First-principles data

| Crystal | Space group | Case | Theory | Remark | Result |
|---|---|---|---|---|---|
| Rh2CoAl4 | #123 | - | MACE-MPA-0 (machine-learned potential) | - | ΔE_f -0.79 eV per atom |
| Ag3GeS4 | #31 | uniaxial [001] strain of +1% | DFT (PBEsol) | - | DOS near E_F (about ±0.4 eV) 0.552 states/eV per atom; strain energy E_s 0.445 meV per atom; stress along the uniaxial loading direction (positive for tension) 0.696 GPa |
| Au5Zn3 | #123 | (001)-plane biaxial strain: +0.5% | DFT (r2SCAN) | - | strain perpendicular to the (001) plane -0.723 % |
| HfWN | #129 | - | r²SCAN+rVV10 | - | average volume per atom 13.1 Å³ per atom |
| Ti5Pb | #65 | (001)-plane biaxial strain: +1% | OFR2 | - | DOS near E_F (about ±0.2 eV) 1.176 states/eV per atom |
| BiOF | R-3m | - | hybrid DFT (HSE06) | - | C33 68.02 GPa; C44 28.61 GPa; Poisson's ratio from the Hill-averaged bulk and shear moduli 0.269; polycrystalline longitudinal sound velocity 3.499 km s⁻¹; shear sound speed (polycrystalline) 1.966 km s⁻¹; Debye temperature from elastic constants 260.5 K |
| CsKNaP | #164 | - | DFT (PBEsol) | - | frequency of the lowest Γ-point optical mode (negative values denote imaginary frequencies) 41.56 cm^-1 |
| FeB2 | #59 | - | hybrid DFT (HSE06) | - | DOS near E_F (about ±0.2 eV) 0.082 states/eV per atom |
| Co4NiCu3 | #166 | - | MS1 | - | net spin moment 0.92 μB/atom |
| W3MoCu2Co10 | #123 | - | PET-OMat-S (machine-learned potential) | - | C44 158.0 GPa; Poisson's ratio from the Hill-averaged bulk and shear moduli 0.292; polycrystalline longitudinal sound velocity 5.707 km s⁻¹; shear sound speed (polycrystalline) 3.094 km s⁻¹; Debye temperature from elastic constants 451.0 K |
| ZrTaCrC | #187 | - | BEEF-vdW | - | ΔE_f -0.05 eV per atom |
| C10H6Se2 | P-1 | - | DFT-LDA | - | electron band mass 1.53 m_0 |
| Mg2SnSe4 | #227 | - | MS0 | - | average volume per atom 24.9 Å³ per atom |
| Li6UO6 | R-3m | +3% uniaxial strain along [1-100], other dimensions held | DFT (PBEsol) | - | ε(0) 7.2 |
| K2TiBr4I2 | #12 | - | AM05 | doubtful: it includes the strain energy of another functional's geometry | ΔE_f -1.37 eV per atom |
| Nb3MnSi2Sn2 | P-6m2 | - | HSEsol | - | theoretical bandgap energy 0.00 eV |
| CaPbTe2 | P4/mmm | on the lattice of CaSnTe2 | DFT (r2SCAN) | - | directional harmonic mean hole mass ⟨1/m_h*⟩⁻¹ 0.128 m_0; isotropic shear modulus μ (Hill approximation) 26.56 GPa; Young's modulus E in the Hill approximation 67.28 GPa; C11 85.24 GPa; C12 49.84 GPa; C13 12.41 GPa |
| In2GaPBi2 | #119 | in the unit cell of In2GaPSb2 | DFT (PBEsol) | - | C44 24.63 GPa; Poisson's ratio from the Hill-averaged bulk and shear moduli 0.359; polycrystalline longitudinal sound velocity 3.493 km s⁻¹; shear sound speed (polycrystalline) 1.637 km s⁻¹; Debye temperature from elastic constants 177.8 K |
| Pt4CoNi5 | #123 | - | DFT-LDA | - | net spin moment 0.56 μB/atom |
| Sb4Te2S | #166 | - | r²SCAN+D3(BJ) | - | isotropic shear modulus μ (Hill approximation) 19.92 GPa; Young's modulus E in the Hill approximation 49.20 GPa; C11 88.09 GPa; C12 23.57 GPa; C13 22.26 GPa; C33 24.51 GPa |
| B2F3I3 | #174 | at a pressure of 1 GPa | DD-r²SCANH | - | theoretical bandgap energy 4.78 eV |
| Pb2Zn3S5 | #160 | at a pressure of 3 GPa | hybrid DFT (HSE06) | - | average volume per atom 23.7 Å³ per atom |
| RbNa2P | #59 | - | DFT (PBEsol) | - | Debye temperature from elastic constants 221.6 K |
| α-SnSe | Pnma | - | vdW-DF-C09 | - | electron band mass 0.20 m_0 |
| Mn4Co3Pd | #123 | - | PET-OMat-S (machine-learned potential) | - | C44 101.0 GPa; Poisson's ratio from the Hill-averaged bulk and shear moduli 0.328; polycrystalline longitudinal sound velocity 5.946 km s⁻¹; shear sound speed (polycrystalline) 3.007 km s⁻¹; Debye temperature from elastic constants 432.2 K |
| WMoO6 | R3m | -1.5% biaxial strain in the (0001) plane, other dimensions held | hybrid DFT (HSE06) | doubtful | directional harmonic mean hole mass ⟨1/m_h*⟩⁻¹ 1.552 m_0 |
| D019 WIr3 | - | sheared by +2.25% between the [11-20] and [1-100] axes | DFT (r2SCAN) | - | theoretical bandgap energy 0.00 eV |
| Mg6Ir2Ag | P-3m1 | - | SCAN+rVV10 | - | ΔE_f -0.33 eV per atom |
| LuNbO4 | P2/c | on the lattice of BiNbO4 | hybrid DFT (HSE06) | - | theoretical bandgap energy 5.01 eV |
| HfTi3Ge2 | #164 | - | DFT (r2SCAN) | - | density ρ 7.832 g/cc; average nearest-neighbour interatomic distance 2.660 angstrom; a-axis lattice constant 4.596 angstrom; length of lattice vector c 10.83 angstrom; Ge-site bond length averaged over the 11 nearest neighbours 2.841 angstrom |
| alpha-Ta2C | P-3m1 | - | rSCAN | doubtful | mean Fermi velocity ⟨v_F⟩ 4.507 10⁵ m/s |
| Ti2TaC | #194 | at a pressure of 20 GPa | r²SCAN+SOC | - | average volume per atom 13.0 Å³ per atom |